DFT results

Ba<sub>2</sub>CrOsO<sub>6</sub> (Fm-3m, No. 225)
functional: r2SCAN
net magnetization: 0.00 μB per atom

Hg<sub>3</sub>CdO<sub>4</sub> (P-43m, No. 215)
functional: r2SCAN
net magnetization: 0.00 μB per atom

La2Ti4O11 (P21)
functional: HSEsol
net magnetization: 0.00 μB per atom

LiAuGa (P6<sub>3</sub>/mmc, No. 194)
functional: PBEsol
net magnetization: 0.00 μB per atom

LiAlGe<sub>2</sub>Si<sub>7</sub>As<sub>2</sub> (R3m, No. 160)
functional: r2SCAN
net magnetization: 0.00 μB per atom

TiGeO<sub>4</sub> (Cmmm, No. 65)
functional: r²SCAN+U
net magnetization: 0.00 μB per atom

rutile GeO<sub>2</sub>
functional: r²SCAN+rVV10
net magnetization: 0.00 μB per atom

NbZn<sub>2</sub>Al (P4/mmm, No. 123)
functional: r2SCAN
net magnetization: 0.00 μB per atom

ThCr2Si2-type BaPd<sub>2</sub>As<sub>2</sub>
functional: r2SCAN
net magnetization: 0.00 μB per atom

Bi<sub>4</sub>Ta<sub>6</sub>Nb<sub>12</sub>O<sub>13</sub> (P4/mmm, No. 123)
functional: r2SCAN
remark: the magnetic order is undecided
net magnetization: 0.03 μB per atom

Mg<sub>2</sub>CoH<sub>6</sub> (Fm-3m, No. 225)
functional: r2SCAN
remark: the magnetic order is undecided
net magnetization: 0.07 μB per atom

PrBO3 (P21/m)
functional: HSE06
remark: 4f moments left out
net magnetization: 0.00 μB per atom

PaOs<sub>3</sub>B (Pm-3m, No. 221)
functional: r2SCAN
net magnetization: 0.00 μB per atom

Ti<sub>3</sub>Ru<sub>3</sub>SiP<sub>2</sub> (P-62m, No. 189)
functional: r²SCAN+rVV10
net magnetization: 0.00 μB per atom

CaPt<sub>2</sub>O<sub>5</sub> (Cmcm, No. 63)
functional: HSE06
net magnetization: 0.00 μB per atom

CaMo2C3 (P63/mmc)
functional: PBEsol
net magnetization: 0.00 μB per atom